* Ta5S8 (space group C2/m, monoclinic), at 4.5 GPa: r²SCAN+D3(BJ) longest distance from S to its first shell of neighbours 2.516 Å, change in volume -4.788 %
* VSCl (space group C2/m), -1.6% uniaxial strain along [010]: r²SCAN+D3(BJ) longest distance from S to its first shell of neighbours 2.273 Å, mean transverse strain 0.315 %